Simulation summary

## carbon-doped oxide (SiCOH) with two CH3 for every three Si (amorphous Si<sub>27</sub>C<sub>18</sub>O<sub>45</sub>H<sub>54</sub> model), reaction Si-O + H2O → Si-OH + H-O of one molecule with one Si-O bond, at one 1.63 Å bond picked as typical, with the attacked Si bonded to 3 O and 1 C, and the leaving O to 2 Si at an angle of 145° to the bond
transition-state theory on r2SCAN+rVV10 results
remark: not checked against measurements; the glass is a bond-switching model; no tunnelling or back reaction
decadic logarithm of the kinetic prefactor in s⁻¹ with the zero-point vibrational term at 25 °C: 13.2
log10 of the rate constant in s⁻¹ from the pre-reaction complex at 400 °C: -1.6
log₁₀ of the pseudo-first-order rate constant per bond in s⁻¹, in equilibrium with gas at 1 bar and 400 °C: -5.2
decadic logarithm of the kinetic prefactor in s⁻¹ with the zero-point vibrational term at 400 °C: 12.3
log10 of the rate constant in s⁻¹ from the pre-reaction complex at 900 °C: 4.0
log₁₀ of the pseudo-first-order rate constant per bond in s⁻¹, in equilibrium with gas at 1 bar and 900 °C: -0.7

## non-crystalline SiCN hydrogenated to 39 at.% H (cell formula Si<sub>36</sub>N<sub>22</sub>C<sub>28</sub>H<sub>54</sub>), reaction Si-CH3 + HF → Si-F + CH4 of one molecule with one Si-CH3 bond, at one 1.87 Å bond picked for a low transition state, with the attacked Si bonded to 2 N and 2 C, and the leaving C to 3 H and 1 Si at angles of 110°, 111° and 113° to the bond
transition-state theory on r2SCAN+rVV10 results
remark: not checked against measurements; the glass is a bond-switching model; other bonds change too; no tunnelling or back reaction
decadic logarithm of the kinetic prefactor in s⁻¹ with the zero-point vibrational term at 25 °C: 12.9
log10 of the rate constant in s⁻¹ from the pre-reaction complex at 400 °C: -0.9
log₁₀ of the pseudo-first-order rate constant per bond in s⁻¹, in equilibrium with gas at 1 bar and 400 °C: -2.5
decadic logarithm of the kinetic prefactor in s⁻¹ with the zero-point vibrational term at 400 °C: 12.4
log10 of the rate constant in s⁻¹ from the pre-reaction complex at 900 °C: 4.6
log₁₀ of the pseudo-first-order rate constant per bond in s⁻¹, in equilibrium with gas at 1 bar and 900 °C: 0.8